Simulation summary

PbTi2O6 [C2/m, No. 12] / DFT (r2SCAN) / V/N 12 Å³/atom